Computed values

Task: estimate the TASK result for In$_2$AlPAs$_2$ [P-3m1].
Answer: electronic DOS in a window of about ±0.4 eV centered on the Fermi energy 0.374 states/eV per atom

Task: estimate the DFT-r2SCAN result for a neutral V$_{\mathrm{Cu}}$ center (6-fold site) in Cu$_4$GaP$_{10}$ [R3m] (supercell of 30 atoms).
Answer: average outward relaxation of the first-neighbor shell around the defect 0.071 Å and maximum displacement of a host atom from its unrelaxed position 0.204 Å

Q: What does DFT-HSE06 give for the (100) surface of Sc2Cu2In [P4/mbm] (3.6 Å film) (remark: doubtful: it includes the strain energy of another functional's geometry)?
A: The surface energy σ is 1.45 J/m2.

Task: estimate the DFT-r2SCAN result for Sn$_2$BO$_3$Cl [P321].
Answer: hole effective mass m$_h$* harmonically averaged over directions 1.009 m_0

Q: What does SG4 give for a neutral H$_{\mathrm{i}}$ center in Ta$_2$W$_4$Mo [R-3m] (28-atom supercell, referenced to the pure elements) (remark: doubtful: it includes the strain energy of another functional's geometry)?
A: The formation enthalpy is 0.13 eV.

Task: estimate the r2SCAN+SOC result for the Ta$_2$NbWC$_3$(11-20) surface [R3m] (7.7 Å thin film).
Answer: electronic DOS in a window of about ±0.2 eV centered on the Fermi energy 0.579 states/eV per atom

Q: What does revTPSS give for the NaPSe$_3$(110) surface [C2/m] (12.0 Å thin film)?
A: The ionization energy is 5.61 eV.

Q: What does DFT-r2SCAN give for CdHgZn$_6$Te$_7$Se [Cm]?
A: The effective mass of electrons is 0.10 m_0.

Task: estimate the DFT (LDA) result for Zn substituting for Ni (12-fold site) in Ni7As2Te [I4/mmm] (7.14% Zn).
Answer: electronic DOS in a window of about ±0.4 eV centered on the Fermi energy 0.748 states/eV per atom

Task: estimate the DFT-HSE06 result for a Te$_{\mathrm{In}}$ center in delafossite AgInO$_2$ [R-3m] (1 out of 7).
Answer: energy of substitution 3.96 eV

Task: estimate the DFT-r2SCAN result for a Si$_{\mathrm{Sn}}$ center in Cu3Au-type Pt$_3$Sn (x_Si = 12.5%).
Answer: electronic DOS in a window of about ±0.4 eV centered on the Fermi energy 0.331 states/eV per atom

Q: What does PBEsol+DMFT give for TiMo$_2$NbS$_8$ [Imm2]?
A: The largest persistent d-electron local moment in the paramagnet is 0.264 Bohr magnetons and the largest unscreened (instantaneous) d-shell local moment is 1.739 Bohr magnetons.